DFT (PBEsol) gives rhombohedral InAlO3 (R3c) an elastic stiffness c33 of 251.0 GPa, an elastic stiffness c44 of 93.60 GPa, a highest Gamma-point phonon wavenumber of the calculated cell of 676.4 cm-1, a Poisson's ratio (Voigt–Reuss–Hill average) of 0.263, a speed of sound (longitudinal, polycrystalline) of 7.165 km s⁻¹ and a polycrystalline shear wave velocity of 4.061 km s⁻¹.
DFT (PBEsol) predicts that trigonal ordered InP0.5Sb0.5 (P3m1) has an elastic stiffness c33 of 106.3 GPa and an elastic stiffness c44 of 19.32 GPa.